DFT results

Q: What does HSE06 give for Ag on Bi's site in rhombohedral AgBiSe2 (R-3m) (remark: further charges may be stable)?
A: The (0/1-) CTL above the VBM is 0.00 eV, the (0/1-) CTL below the CBM is 0.72 eV, the (1-/2-) CTL above the VBM is 0.00 eV and the (1-/2-) CTL below the CBM is 0.72 eV.

Q: What does HSE06 give for the Cl–vacancy complex (Cl_O–V_O) in cuprite Cu₂O?
A: The (1+/0) CTL above the VBM is 1.32 eV, the (1+/0) CTL below the CBM is 0.71 eV, the (0/1-) CTL above the VBM is 1.39 eV and the (0/1-) CTL below the CBM is 0.64 eV.

Q: What does r²SCAN give for the (1 0 3) face of kesterite Cu₂BeSnSe₄ (Sn-terminated, with Se beneath)?
A: The work function φ is 4.93 eV.

Task: estimate the r2SCAN with HSE06 band edges result for Mg on the Al site in Al₄CO₄ (Cmc2₁, orthorhombic) (site 4a at 0 0.06 0) (remark: further charges may be stable).
Answer: no-phonon line energy for electron trapping by the defect in charge state 0 2.58 eV, structural relaxation energy after a defect of charge 0 captures an electron 0.88 eV, average phonon energy for electron capture in charge state 0 78 meV, S (Huang–Rhys, lower bound) for e⁻ capture at q = 0 11.2, classical barrier for nonradiative electron capture in the 0 charge state 0.83 eV and emission maximum assuming radiative electron capture by a center of charge 0 1.70 eV

Q: What does r²SCAN give for the (110) surface of TbCr4Al8 (I4/mmm) (ending in 2 Cr over 2 Al and, on the other side, ending in 2 Al over 2 Al and TbCr2)?
A: The average surface formation energy is 1.77 J m-2 and the mean direction-averaged surface stress (tensile positive) is 1.2 N/m.

Q: What does r2SCAN+U give for the (0001) surface of Ba3CoSb2O9 (P63/mmc) (ending in half a plane of Co over BaO3)?
A: The outward relaxation of surface Co atoms relative to the slab center is -0.76 Å.

Q: What does r2SCAN+rVV10 give for the (1 1 2̄) face of In₂Se₅ (C2/m, monoclinic) (Se-terminated, with In beneath)?
A: The mean of the two principal surface stresses (tension positive) is -0.1 N/m.

Task: estimate the r2SCAN+rVV10 with HSE06 band edges result for F on the S site in 1T-PtS₂ (in the growth that favours it most).
Answer: formation energy E_f of the defect with charge +1 for a Fermi level at the top of the valence band 0.69 eV, formation energy E_f of the defect with charge 0 for a Fermi level at the top of the valence band 1.15 eV and formation energy E_f of the defect with charge -1 for a Fermi level at the top of the valence band 2.45 eV

Q: What does r2SCAN with HSE06 band edges give for antisite La on the Cu sublattice in La₃CuSiS₇ (P6₃, hexagonal) (remark: further charges may be stable)?
A: The number of unpaired spins in charge state +2 is 0.00 and the number of unpaired spins in charge state +1 is 1.

Q: What does PBE0 give for interstitial H in h-BN?
A: The metastable (1+/0) CTL above the VBM is 4.00 eV and the metastable (0/1-) CTL above the VBM is 2.85 eV.

Task: estimate the r2SCAN+rVV10 result for a random substitutional alloy of (Bi₀.₉₃₇₅As₀.₀₆₂₅)₂S₃ (Pnma, orthorhombic).
Answer: mixing enthalpy 0.6 meV/atom, regular-solution coefficient of the mixing energy 0.025 eV per shared site, mass per unit volume 6.61 g/cc and (V − V_Vegard)/V_Vegard 0.5 %

Q: What does r²SCAN give for the (1 1 0) face of BaMgF₄ (Cmcm, orthorhombic) (F-terminated, with Ba beneath)?
A: The filled surface-state position with respect to the VB maximum is 0.64 eV and the mean of the two principal surface stresses (tension positive) is 0.4 N/m.

Q: What does r²SCAN give for a random alloy of Nb0.75Ti2.25Se4 (P63/m)?
A: The formation enthalpy is -1.27 eV per atom.

Q: What does r2SCAN with HSE06 band edges give for a La vacancy in LaMg₂NbN₄ (Pmn2₁, orthorhombic) (remark: further charges may be stable)?
A: The emission bandwidth at 300 K for electron capture by a center of charge -2 is 0.45 eV.

Task: estimate the r²SCAN result for the B–Si complex (B_Al–Si_Al) in AlN.
Answer: (2+/1+) CTL above the VBM -0.33 eV, (1+/0) CTL above the VBM 4.32 eV and (0/1-) CTL above the VBM 4.63 eV

Task: estimate the r²SCAN result for the (1 0 0) face of Sr₂Ru₃O₈ (C2/m, monoclinic) (Sr-terminated, with 4 O beneath) (remark: The ionisation energy lies outside the usual range, so it may be wrong).
Answer: mean of the two principal surface stresses (tension positive) -0.7 N/m

Task: estimate the r²SCAN result for an isolated Ge solute atom in epsilon-Cu₃Sn (Pmmn, orthorhombic) (remark: it replaces Sn; with a chemical potential of 0.0 eV for the replaced atom).
Answer: ΔH_sol (elemental solute reference) 0.11 eV

Task: estimate the r2SCAN+rVV10 result for WO(SO₄)₂ (P2₁/c, monoclinic).
Answer: formation enthalpy -1.59 eV per atom

Q: What does r²SCAN give for the (1 0 1) face of SrCaSn (Pnma, orthorhombic) (SrSn-terminated, with Sr beneath)?
A: The filled surface-state position with respect to the VB maximum is 0.11 eV and the mean of the two principal surface stresses (tension positive) is 0.0 N/m.

Task: estimate the HSE06 result for Zr on Sc's site next to interstitial H in cubic Sc2O3 (Ia-3).
Answer: metastable (2+/1+) CTL above the VBM 5.18 eV, metastable (2+/1+) CTL below the CBM 0.52 eV, metastable (1+/0) CTL above the VBM 1.72 eV, metastable (1+/0) CTL below the CBM 3.97 eV, metastable (0/1-) CTL above the VBM 5.59 eV and metastable (0/1-) CTL below the CBM 0.11 eV

Task: estimate the HSE06 result for the Sr–vacancy complex (Sr_Zr–V_O) in m-ZrO₂.
Answer: pairing energy (energy cost of separating the pair) for Fermi energy at mid-gap 1.70 eV and pairing energy (energy cost of separating the pair) for Fermi energy at the conduction band edge 0.03 eV

Q: What does r2SCAN with HSE06 band edges give for F on the O site in Sr₂GaNbO₆ (I4/m, tetragonal) (site 8h at 0.22 0.28 0) (remark: further charges may be stable)?
A: The FWHM at 300 K of the luminescence from hole capture by a centre of charge 0 is 0.69 eV.

Task: estimate the r2SCAN+rVV10 result for the (0 0 1) face of Ag₂SiTe₃ (P2₁/c, monoclinic) (Ag-terminated, with Te beneath).
Answer: computed electronic band gap of the surface 0.76 eV

Task: estimate the r2SCAN with HSE06 band edges result for Si on the B site in CsNa₈B₂₁O₃₆ (I4̄, tetragonal) (site 8g at 0.12 0.77 0.17).
Answer: (1+/1-) CTL above the VBM 5.54 eV and (1+/1-) CTL below the CBM 1.02 eV

Task: estimate the r²SCAN result for a neutral Ti vacancy in Ti₄ON₃ (Pm3̄m, cubic) (site 3c at 0 0.5 0.5, Ti-rich).
Answer: unrelaxed defect formation energy 2.09 eV and variation of the total magnetic moment 0.0 Bohr magnetons

Q: What does r2SCAN+rVV10 with HSE06 band edges give for a Mo vacancy in 2H-MoSe₂ (P6₃/mmc, hexagonal) (remark: The perfect crystal gains by a distortion that a defect or a carrier set off in another calculation, so it is probably unstable at 0 K, and these numbers are for the undistorted form)?
A: The (2-/3-) CTL above the VBM is 1.28 eV and the (2-/3-) CTL below the CBM is 0.19 eV.

Task: estimate the r²SCAN result for the (1 1 0) face of Zr₂Ni₂Sn (P4/mbm, tetragonal) (terminated by 2 Sn, with Zr beneath and, on the other side, Zr-terminated, with Ni beneath).
Answer: average surface formation energy 1.84 J m-2 and mean direction-averaged surface stress (tensile positive) 1.6 N/m

Q: What does r²SCAN give for the (1 0 2) face of YCuOSe (P4/nmm, tetragonal) (CuO-terminated, with Se beneath, from the bulk band edges)?
A: The electron affinity is 2.57 eV.

Task: estimate the HSE06 result for N on Te's site next to a vacancy of Te in ZnTe (F-43m) (remark: the host may rearrange around N_Te–v_Te(-1); N_Te–v_Te can rearrange into a lower defect).
Answer: (1+/1-) CTL above the VBM 1.31 eV and (1+/1-) CTL below the CBM 0.93 eV

Task: estimate the r²SCAN result for an isolated W solute atom in Mn (I4̄3m, cubic) (remark: it replaces Mn).
Answer: ΔH_sol (elemental solute reference) 0.24 eV, solute-induced volume change -4.5 Å³ per solute atom and magnetic moment of the solute atom 0.1 Bohr magnetons

Q: What does r²SCAN give for the (0 1 0) face of Sr₂C₃ (Fdd2, orthorhombic) (Sr-terminated, with C beneath)?
A: The filled surface-state position with respect to the VB maximum is 0.24 eV, the depth of empty surface states below the conduction band minimum is 0.12 eV and the mean of the two principal surface stresses (tension positive) is 0.3 N/m.

Task: estimate the HSE06 result for a random substitutional alloy of Sc₀.₁₂₅Y₀.₈₇₅VO₄ (I4₁/amd, tetragonal).
Answer: separation between the VBM and the conduction-band edge close to wave vector (0, 0, 0.19) 4.58 eV